Q: What does DFT-HSE06 give for trigonal Dy2GeI2 (P-3m1) (remark: 4f levels left out)?
A: The calculated E_g^dir is 0.89 eV.

Q: What does DFT-r2SCAN give for monoclinic O13P3Sn3 (P21/m)?
A: The average partial charge on tin by Bader partitioning is 2.49 e, the average partial charge on phosphorus by Bader partitioning is 3.88 e and the average partial charge on oxygen by Bader partitioning is -1.47 e.